Simulation summary

## PbMnO3 in Pnma
r²SCAN+U results
largest atomic moment: 3.10 μB
magnetisation: 0.61 T
size of the spin polarisation at Fermi level: 83 %
lead of parallel spins over the best other order: 74 meV per magnetic atom